formula, case, functional, "share of κ_lat due to interband phonon tunnelling at 300 K (r2SCAN, Boltzmann equation, mass substitution on one element) [%]", four-phonon scattering fraction for heat-carrying modes at 300 K from the Boltzmann transport equation with r2SCAN and an altered atomic mass for one element [%], "Λ50 at 300 K (phonon BTE, r2SCAN, mass of one element changed) [nm]", BTE-calculated LTC along the a axis at 300 K using r2SCAN with one element assigned a different mass [W m⁻¹ K⁻¹], "b-direction κph at 300 K from the Peierls–Boltzmann equation at the r²SCAN level, with one element assigned a different atomic mass [W m⁻¹ K⁻¹]", phonon thermal conductivity in the c direction at 300 K from the BTE with r2SCAN force constants and one element assigned a different mass [W m⁻¹ K⁻¹]
wurtzite AlSb, "temperature: 300, mass of: Al, mass: 70.5", "Boltzmann equation in r2SCAN+rVV10, with Al's mass set to 70.5", 0.08, 22.6, 726.7, 36.14, 36.14, 35.40